Compound & Symmetry & Case & Theory & Remark & Result \\
\hline
FeCoNi & P3m1 & +3% uniaxial strain along [0001] & MEAM (force field) & - & E(ε) − E(0) 7.781 meV/atom; σ$_{uniaxial}$ (tensile > 0) 7.335 GPa \\
InLiO & P4/mmm & -1.5% biaxial strain in the (001) plane & SevenNet-l3i5 (machine-learned potential) & - & E(ε) − E(0) 3.730 meV/atom; average in-plane stress (tensile positive) -3.046 GPa \\
Pb2Sn8Se5Te5 & Cm & -1.6% biaxial strain in the (001) plane & LDA & - & E(ε) − E(0) 3.793 meV/atom; average in-plane stress (tensile positive) -1.390 GPa \\
Si$_2$GeO$_6$ & C222, orthorhombic & (100) plane strained biaxially by +1.5% & PBEsol & - & E(ε) − E(0) 3.161 meV/atom; average in-plane stress (tensile positive) 2.409 GPa \\
Al$_3$NPAs & P3m1, trigonal & (0001) plane strained biaxially by +1% & LDA & - & E(ε) − E(0) 2.065 meV/atom; average in-plane stress (tensile positive) 1.904 GPa \\
Hf$_2$TiS$_3$Se$_3$ & Cm, monoclinic & (001) biaxial strain, ε$_∥$ = +1.5%, ε$_⊥$ = 0 & r²SCAN+D3(BJ) & - & E(ε) − E(0) 4.831 meV/atom; average in-plane stress (tensile positive) 2.372 GPa \\
GaAlN$_2$ & P3m1, trigonal & (0001) plane strained biaxially by +1% & PBE & - & E(ε) − E(0) 2.947 meV/atom; average in-plane stress (tensile positive) 4.086 GPa \\
Pd$_6$GeSi$_2$ & P$\bar{6}$2m, hexagonal & (0001) plane strained biaxially by +3% & PBEsol & doubtful & E(ε) − E(0) 7.361 meV/atom \\